First-principles data

## HfAs in #129
r²SCAN results
remark: doubtful
volume: 19.7 Å³/atom

## PbGe5P6 in Cm
LDA results
remark: doubtful: it includes the strain energy of another functional's geometry
energy of formation: 0.11 eV/atom

## rock-salt SiC in Fm-3m
RPA@r2SCAN results
energy relative to the P63mc structure: 818.1 meV/atom

## MgCuP in P4/nmm
TPSS results
remark: doubtful: it includes the strain energy of another functional's geometry
energy of formation: -0.44 eV/atom

## ZnIr2Hf in #225
HSE06 results
computed band gap: 0.00 eV

## AuPt5 in #123
PBEsol results
energy of formation: 0.03 eV/atom

## ordered BeS0.5Se0.5 in #122
PBEsol results
remark: doubtful
mean electron mass: 0.35 m_e

## Ga2PdAgTi2 in #187, at 12 GPa
HSE06 results
lowest optical phonon at the zone centre (negative if imaginary): 82.63 cm⁻¹

## Nb6TiZr2 in #69
LDA results
density of states within about 0.2 eV of the Fermi level: 1.585 states/eV per atom

## Ba4SbICl4 in #8, +1.5% uniaxial strain along [010], other dimensions held
r²SCAN results
static permittivity: 9.6

## Ca2Pd3Zn in R-3m
r²SCAN results
density of states within about 0.2 eV of the Fermi level: 0.296 states/eV per atom
Drude plasma energy (mean over directions): 4.370 eV
Drude plasma energy (in the basal plane): 3.977 eV
Drude plasma energy (along c): 5.065 eV
resistivity times mean free path, ρλ (mean over directions): 18.21 10⁻¹⁶ Ω m²
resistivity times mean free path, ρλ (in the basal plane): 20.55 10⁻¹⁶ Ω m²

## NiCu3Ru4P4 in #215, on the lattice of Ru4NiPd3P4
r²SCAN results
remark: doubtful
density of states within about 0.4 eV of the Fermi level: 0.431 states/eV per atom

## NbTaCN in #160
RPA@r2SCAN results
energy of formation: -0.90 eV/atom

## InAl5 in P4/mmm
r²SCAN results
resistivity from phonons at 300 K (in the basal plane): 3.852 μΩ cm
resistivity from phonons at 300 K (along c): 5.003 μΩ cm
electron-phonon coupling constant λ: 0.555
electrons' mean free path at 300 K: 14.67 nm

## In3ScBN5 in #160
PBEsol results
hole mass (harmonic mean over directions): 0.455 m_e

## AlCuBe2Te4 in #121
HISS results
computed band gap: 2.66 eV

## Tl2SBr3Cl3 in #42
HSE06 results
computed band gap: 2.45 eV

## BiAlCa2O6 in #87
HSE06 results
density: 5.832 g/cm³
mean distance to the nearest neighbour: 2.031 Å
lattice constant a: 5.437 Å
lattice constant c: 7.939 Å
mean distance from the Ca site to its 8 nearest neighbours: 2.582 Å

## InAuNi2 in #123
PBEsol results
remark: without LO-TO splitting
top optical phonon: 228 cm-1

## ZnTe (zinc telluride) in #181, +2.25% uniaxial strain along [0001], other dimensions held
PET-MAD-S 1.6 (machine-learned potential) results
energy relative to the unstrained cell: 3.872 meV/atom
uniaxial stress, positive in tension: 2.131 GPa

## NaBO2 in Cmc21, +1.5% uniaxial strain along [010]
DD-RSH-CAM results
computed smallest direct gap: 9.447 eV

## cubic titanium trialuminide, -0.5% uniaxial strain along [110]
HSE12s results
lowest optical phonon at the zone centre (negative if imaginary): 271.8 cm⁻¹

## Cd3Au2 in #166
PET-MAD-S 1.6 (machine-learned potential) results
remark: doubtful: it relaxed to a cell whose proportions differ from the given one's by over 8%
lowest optical phonon at the zone centre (negative if imaginary): 33.82 cm⁻¹

## HfTa3Nb4 in P4/mmm
r2SCAN-L results
density of states within about 0.2 eV of the Fermi level: 1.602 states/eV per atom

## TcLiRb2O4 in #82
r2SCAN+D3(BJ) results
lowest optical phonon at the zone centre (negative if imaginary): 85.27 cm⁻¹

## NiAu4Ag in P4/mmm
PBEsol+DMFT results
computed band gap: 0.00 eV

## AlAuHf in #194
PBEsol results
bulk modulus: 142 GPa

## SnTi4CdC2 in #187
PBEsol results
bulk modulus: 137 GPa

## GaBa3O4F in #140
SevenNet-l3i5 (machine-learned potential) results
shear modulus (Hill average): 34.86 GPa
Young's modulus (Hill average): 90.37 GPa
elastic constant C11: 103.3 GPa
elastic constant C12: 57.75 GPa
elastic constant C13: 52.20 GPa
elastic constant C33: 138.2 GPa

## ordered Cd0.4Zn0.6S0.2Se0.8 in #160, -4.5% biaxial strain in the (11-20) plane
r²SCAN results
remark: without LO-TO splitting
top optical phonon: 338 cm-1

## LiSrCuF6 in P312, +1.5% uniaxial strain along [1-100]
PBEsol results
net moment: 0.22 μB/atom

## SnPt2MgSr in #119
GAM results
energy of formation: -0.46 eV/atom